Task: estimate the r2SCAN+rVV10 on rescaled PBEsol geometries result for adsorbed H* on the (111) facet of copper (Cu) (Fm-3m, no. 225) (unreconstructed vicinal (557), A-type steps, 12.4 Å terraces, one H per 7.6 Å of step, H in an hcp site at the step, bound to 2 edge and 1 terrace Cu atoms) (remark: not checked against measurements).
Answer: energy relative to the most stable terrace site -0.08 eV

Task: estimate the RPBE on rescaled PBEsol geometries result for adsorbed atomic C on the (0001) surface of Ru (P63/mmc) (unreconstructed, with the B step (close-packed, with a triangular microfacet), on the vicinal (01-19) surface with terraces 10.5 Å wide on average, between A and B steps in turn, one C per 8.1 Å of step, with C at the step, in an hcp hollow, bonded to 1 Ru of the step's edge and 2 Ru of the terrace) (remark: not checked against measurements).
Answer: energy relative to the most stable terrace site 0.25 eV